Simulation summary

According to r2SCAN+U, Cs2KU2Si4O14 in P2/m has a computed band gap Eg of 1.59 eV.

According to r2SCAN, BaZnMo2O8 in P-3m1 has a valence-band separation Ev1 − Ev2 of 0.03 eV.

At the r2SCAN+U level, Al2VF9 in P-3m1 shows an electric field gradient (EFG) Vzz at aluminum nuclei of 0.079 ×10²¹ V/m², an asymmetry parameter η of the Al EFG tensor of 0.12, an Al quadrupolar coupling constant CQ (absolute value) of 0.281 MHz, a maximum aluminum nuclear quadrupole resonance (NQR) frequency of 0.084 MHz, an electric field gradient (EFG) Vzz at vanadium nuclei of 8.42 ×10²¹ V/m² and an asymmetry parameter η of the V EFG tensor of 0.16.

At the r2SCAN+rVV10 level, C4H9NOS2 in P-1 shows a ΔHf of -0.12 eV atom⁻¹.

According to r2SCAN, ZrPdAgIn in F-43m has an absorption cross section per unit volume of a small sphere in water from 400 to 700 nm of 14 μm²/μm³ and an absorption cross section per unit volume of a small sphere in water from 700 to 1350 nm of 5.8 μm²/μm³.

According to r2SCAN, NiAu3 in I4/mmm has a ΔHf of 0.10 eV atom⁻¹.

At the r2SCAN level, La4NiAg3 in P4/mmm shows a CIELAB lightness of 77, a CIELAB red-green coordinate a* of -5, a b* (CIELAB color) of 7 and a metric chroma C*ab of 9.

At the r2SCAN level, YIrSi in P4/nmm shows a real permittivity ε′ at 633 nm of 4.4 and an imaginary permittivity ε″ at 633 nm of 16.

At the r2SCAN+U level, FrMnInF6 in Imma shows a Bader volume averaged over Fr sites of 45.3 Å³, a Bader volume averaged over Mn sites of 9.9 Å³, a Bader volume averaged over In sites of 11.1 Å³ and a Bader volume averaged over F sites of 16.5 Å³.

According to r2SCAN, SrCuAl in C2/m has a hyperbolic bandwidth of 0.00 eV and a mean interband ε″ (800–2500 nm) of 33.

According to r2SCAN, NbPdCu in P-6m2 has a Bader volume averaged over Nb sites of 14.0 Å³, a Bader volume averaged over Pd sites of 17.0 Å³ and a Bader volume averaged over Cu sites of 13.0 Å³.

At the r2SCAN level, Sc2MnRu3 in P63/mmc shows a worst-axis resistivity scaling figure of merit ρ0 × λ of 16.4 ×10⁻¹⁶ Ω m².

At the r2SCAN shifted to the HSE06 gap level, Fr2ThO3 in C2/m shows a refractive index at 589 nm nearly normal to the ab plane of 1.96, a refractive index for 589 nm light polarised at an angle of 5° to the a-axis of 2.00 and a refractive index for 589 nm light polarised parallel to the b-axis of 2.00.

At the r2SCAN+rVV10 level, Ba4PSe2Cl in P2/m shows a number of electrons in occupied 5p states per Ba atom of 6.0, an occupied Ba 5p band center relative to the valence band maximum of -13.24 eV, a number of electrons in occupied 3p states per P atom of 5.0, an occupied P 3p band center relative to the valence band maximum of -0.53 eV, a number of electrons in occupied 4p states per Se atom of 5.5 and an occupied Se 4p band center relative to the valence band maximum of -2.29 eV.

At the r2SCAN level, LaPtAuCd2 in I4mm shows a nearest-neighbour bond length d(Pt–Au) of 2.70 Å, a nearest-neighbour bond length d(Pt–Cd) of 2.84 Å and a nearest-neighbour bond length d(La–Pt) of 3.16 Å.

According to r2SCAN, Ca2LaAg6 in P6/mmm has a real permittivity ε′ at 633 nm of -13 and an imaginary permittivity ε″ at 633 nm of 11.

According to r2SCAN, Sr3MgAl in Cmcm (remark: metallic, and in good metals electrons carry most of the heat) has a ratio of bulk to shear moduli (K/G) of 1.44, a longitudinal sound velocity of 3.77 km s⁻¹, a sound velocity vT (shear mode) of 2.26 km s⁻¹, a Debye-averaged speed of sound of 2.50 km s⁻¹, a Debye temperature θD of 222 K and a lower limit of lattice thermal conductivity of 0.41 W m⁻¹ K⁻¹.

At the r2SCAN level, SrIrAs in P213 shows a compression modulus of 92 GPa.

At the r2SCAN level, NbPd6Cu in P4/mmm shows a CIELAB lightness of 86, a CIELAB red-green coordinate a* of -3, a b* (CIELAB color) of 2 and a metric chroma C*ab of 3.

At the r2SCAN level, Y2Pd6Si in Fm-3m shows a volume per atom of 17.6 Å³/atom.

At the r2SCAN+rVV10 level, Sr3InP3 in Cmce shows a valence-band separation Ev1 − Ev2 of 0.01 eV.

According to r2SCAN+rVV10, Rb3MnSc2Se6 in C2/m has a volume per atom of 26.6 Å³/atom.

At the r2SCAN+rVV10 level, UO2Br2·3H2O in P21/c shows a number of electrons in occupied 1s states per H atom of 0.4, an occupied H 1s band center relative to the valence band maximum of -7.18 eV, a number of electrons in occupied 4p states per Br atom of 5.4 and an occupied Br 4p band center relative to the valence band maximum of -0.68 eV.

At the r2SCAN level, Ga6Ge5 in R-3c shows a density of electronic states at εF of 0.003 per eV per atom.

At the r2SCAN level, Fr3RbHg2F9 in P-3m1 shows a volume per atom of 21.2 Å³/atom.

According to r2SCAN, LaHf2Rh2 in I4/mmm has a number of electrons in occupied 5d states per La atom of 2.1, an occupied La 5d band centre relative to EF of -1.98 eV, a number of electrons in occupied 4f states per La atom of 0.1, an occupied La 4f band centre relative to EF of -1.65 eV, a number of electrons in occupied 5d states per Hf atom of 2.9 and an occupied Hf 5d band centre relative to EF of -2.25 eV.

At the r2SCAN level, InTiSe2 in P-6m2 shows a Bader volume averaged over In sites of 30.5 Å³, a Bader volume averaged over Ti sites of 10.1 Å³ and a Bader volume averaged over Se sites of 27.6 Å³.

According to r2SCAN, NbPd6Au5 in Cmmm has an unscreened Drude plasma energy of 3.93 eV, a lowest unscreened intraband plasma energy over electric-field directions of 3.60 eV, a lowest plasmon frequency of 23.50 eV, a plasmonic figure of merit −ε′/ε″ at 633 nm of 0.30, a fraction of incident sunlight absorbed by an opaque specimen of 35 % and a fraction of daylight transmitted by a 10-nm-thick film of 15 %.

According to HSE06, SrLaAuSe3 in Cmcm has a computed band gap Eg of 2.07 eV.

According to r2SCAN, SrPdCuAs2 in P4/nmm has a CIELAB lightness of 73, a CIELAB red-green coordinate a* of 7, a b* (CIELAB color) of 26 and a metric chroma C*ab of 27.

At the r2SCAN level, Mg3VIr4 in P4/mmm shows an electric field gradient (EFG) Vzz at vanadium nuclei of -1.19 ×10²¹ V/m², an asymmetry parameter η of the V EFG tensor of 0.00, a V quadrupolar coupling constant CQ (absolute value) of 1.49 MHz and a maximum vanadium nuclear quadrupole resonance (NQR) frequency of 0.319 MHz.

At the r2SCAN level, VFe4Ni3 in Immm shows an unscreened Drude plasma energy of 4.15 eV, a lowest unscreened intraband plasma energy over electric-field directions of 3.08 eV, a lowest plasmon frequency of 12.97 eV, a plasmonic figure of merit −ε′/ε″ at 633 nm of 0.12, a fraction of incident sunlight absorbed by an opaque specimen of 36 % and a fraction of daylight transmitted by a 10-nm-thick film of 13 %.